Q: What does r2SCAN50 give for niobium substituting for hafnium in HfMnF6 (Fm-3m, No. 225) (1 out of 4) (remark: doubtful: the run may have ended in a false, metastable or unconverged electronic or spin state)?
A: The computed largest energy gap near the Fermi level is 4.243 eV and the computed E_LUMO − E_HOMO is 0.000 eV.